| Crystal | Symmetry | System | Theory | Result |
|---|---|---|---|---|
| Mo1 S2 Se2 Ti1 | P-6m2, No. 187 | neutral molybdenum-on-titanium antisite defect (Mo_{Ti}), 24-atom simulation cell | r2SCAN+D3(BJ) | electronic DOS in a window of about ±0.4 eV centered on the Fermi energy 0.396 states/eV per atom |
| FeB-type TiSi | Pnma | Bi substituting for Si, 12.5% Bi | DFT-LDA | electronic DOS in a window of about ±0.4 eV centered on the Fermi energy 0.466 states/eV per atom |
| As3 La2 P1 Pd4 | Amm2, No. 38 | - | DFT (r2SCAN) | electronic DOS in a window of about ±0.4 eV centered on the Fermi energy 0.306 states/eV per atom; energy of mixing ΔE_mix (reference states: LaPd2As2 and LaPd2P2, both in space group I4/mmm) -0.710 meV/atom |
| La6 Pb1 Sn1 | P4/mmm, No. 123 | calcium on the lanthanum site (Ca_{La}) (next to 8 La, 2 Pb and 2 Sn), 16.7% Ca doping | DFT-LDA | electronic DOS in a window of about ±0.4 eV centered on the Fermi energy 1.246 states/eV per atom |
| titanium aluminium carbide 312 (Ti3AlC2) | P63/mmc, No. 194 | - | DFT (PBE) | electronic DOS in a window of about ±0.4 eV centered on the Fermi energy 0.328 states/eV per atom |
| Al1 C1 Ta1 Ti1 | P-3m1, No. 164 | neutral vacancy on the tantalum sublattice (V_{Ta}), 32-atom simulation cell | DFT (PBEsol) | electronic DOS in a window of about ±0.4 eV centered on the Fermi energy 0.380 states/eV per atom |
| Ta2NbSnTe4Se4 | - | sheet | DFT (PBEsol) | electronic DOS in a window of about ±0.4 eV centered on the Fermi energy 0.518 states/eV per atom |
| Bi1 Hf1 Pd1 | I4mm, No. 107 | - | DFT (r2SCAN) | electronic DOS in a window of about ±0.4 eV centered on the Fermi energy 0.477 states/eV per atom |
| In1 Pt1 Sn1 | Pmmn, No. 59 | - | DFT (PBEsol) | electronic DOS in a window of about ±0.4 eV centered on the Fermi energy 0.335 states/eV per atom; GH 34.41 GPa; E_VRH 93.23 GPa |
| Al5 As3 Ga1 N3 | P3m1, No. 156 | neutral nitrogen self-interstitial (N_{i}), 48-atom simulation cell | PBE+rVV10L | electronic DOS in a window of about ±0.4 eV centered on the Fermi energy 0.145 states/eV per atom |
| Hf1 Si2 Zr1 | Pmn21, No. 31 | neutral vacancy on the hafnium sublattice (V_{Hf}), 32-atom simulation cell | DFT (PBEsol) | electronic DOS in a window of about ±0.4 eV centered on the Fermi energy 0.379 states/eV per atom |
| As1 Nb2 P1 | Imm2, No. 44 | neutral vacancy on the arsenic sublattice (V_{As}), biaxially strained by +2% in the (001) plane (tetragonal {001}), cell of 36 atoms | DFT (r2SCAN) | electronic DOS in a window of about ±0.4 eV centered on the Fermi energy 0.379 states/eV per atom |